a vacuum-separated Hf0.5Zr0.5O2 (010) slab containing 6 cation planes and constructed from the non-centrosymmetric orthorhombic structure (space group Pca2_1) (polar axis c, Hf and Zr in alternate planes, 2×1 cell, bare, doped with 2 Y for Hf and 1 O vacancy per 53 Å² cell, dopants in the second cation layer) was studied in r2SCAN on r2SCAN+rVV10 geometries (remark: not checked against measurements; includes a move of the O vacancy to the surface), where its solution energy (taking up bixbyite Y2O3 and giving off monoclinic HfO2) equals -0.030 eV per Y and its change on doping in the vacuum-level step (face near the dopants minus far face) equals -0.90 eV.